Calculated properties

When SrZn₂F₆ (C2/m) is calculated with PET-MAD-S 1.6 (machine-learned potential), the bulk modulus B is 61 GPa. When LaPt₄Ni (P6/mmm) is calculated with PBEsol, the bulk modulus B is 198 GPa. When Ca₂CdO₃ (Immm) is calculated with SevenNet-l3i5+D3(BJ) (machine-learned potential), the bulk modulus B is 115 GPa. When CsSrSb (P4/nmm) is calculated with PBEsol, the bulk modulus B is 16 GPa. When HfZrAg (P4/mmm) is calculated with PET-MAD-S 1.6 (machine-learned potential), the bulk modulus B is 100 GPa. We ran MACE-MPA-0 (machine-learned potential) on Ti₂NbB₄ (Immm) and found that its bulk modulus B is 258 GPa. We ran MACE-MPA-0 (machine-learned potential) on ordered Sn₀.₄Ge₀.₂Si₀.₄ (C2/m) and found that its bulk modulus B is 59 GPa. When Ta2Mo9 (P-1) is calculated with EAM (force field), the bulk modulus B is 249 GPa.